Calculated properties

The etch step (*Si)2(*SiF)SiF + F(g) → (*Si)2SiF2 + *SiF• (F• breaking the Si-Si dimer bond) on Si(100)-(2×1) passivated with one F per dimer atom (two per dimer) (surface unit cell of 1.18 nm²) was studied in r²SCAN+rVV10, where its zero-point correction to the reaction energy (from the separated reactants to the product) equals 0.06 eV.
Within hybrid DFT (HSE06), Au_{Sn} in rutile tin dioxide (charge 0, spin 1/2, about C2h symmetry, nucleus: O with 1 Au at 2.03 Å and 2 Sn at 2.07 to 2.10 Å, 2.03 Å from the atom with the most spin, mean of 2 alike) is found to have a net p spin on the atom (in its PAW sphere) of 0.025 electrons.